HSE06 predicts that a gallium atom occupying an aluminum lattice site in alpha-aluminum oxide (R-3c, rhombohedral) (charge +1, spin 1/2, about C1 symmetry, nucleus: O with 3 Al at 1.85 to 2.03 Å, with the most spin) has a ¹⁷O A-tensor eigenvalue of smallest magnitude of 45.6 MHz, an intermediate-magnitude principal value of the ¹⁷O hyperfine tensor of 45.9 MHz, an oxygen-17 hyperfine interaction tensor eigenvalue farthest from zero of -238 MHz and an A_iso^core(¹⁷O) of 79.6 MHz. HSE06 gives a scandium atom occupying a silicon lattice site in α-quartz silica (P3_221, trigonal) (charge +1, spin 1, about C1 symmetry, nucleus: O with 2 Si at 1.61 Å, 2.57 Å from the atom with the most spin) (remark: a lower, rearranged state exists) a ¹⁷O A-tensor eigenvalue of smallest magnitude of -6.77 MHz, an intermediate-magnitude principal value of the ¹⁷O hyperfine tensor of -6.87 MHz, an oxygen-17 hyperfine interaction tensor eigenvalue farthest from zero of -14.2 MHz and an A_iso^core(¹⁷O) of 1.72 MHz. HSE06 gives O on N's site next to a vacancy of Si in Si2N2O (Cmc21) (charge -2, spin 1/2, about C1 symmetry, nucleus: O with 2 Si at 1.62 Å, part of the defect, 3.04 Å from the atom with the most spin) a ¹⁷O A-tensor eigenvalue of smallest magnitude of 1.53 MHz, an intermediate-magnitude principal value of the ¹⁷O hyperfine tensor of 2.16 MHz, an oxygen-17 hyperfine interaction tensor eigenvalue farthest from zero of 2.34 MHz and an A_iso^core(¹⁷O) of 0.01 MHz. HSE06 predicts that a vacancy of Ga in InGaZnO4 (P2/m) (Ga and Zn ordered in rows, charge 0, spin 1/2, about C1 symmetry, nucleus: O with 1 O at 1.32 Å and 1 In at 2.34 Å, part of the defect and with the most spin) (remark: the state is in doubt) has a ¹⁷O A-tensor eigenvalue of smallest magnitude of 37.3 MHz, an intermediate-magnitude principal value of the ¹⁷O hyperfine tensor of 40.2 MHz, an oxygen-17 hyperfine interaction tensor eigenvalue farthest from zero of -232 MHz and an A_iso^core(¹⁷O) of 74.4 MHz.